First-principles data

gas-phase reaction of the rhodium amidinate complex Rh(Me-amd)(CO)2 with atomic hydrogen to form Rh(CH3NC(CH2)NCH3)(CO)2 and H2, Me-amd: N,N'-dimethylacetamidinate by ωB97M-V//ωB97X-D3(BJ) (remark: this method missed its lab check on transition metals' reaction enthalpies) → ΔG_rxn (400 °C, 1 bar) -39.4 kJ mol⁻¹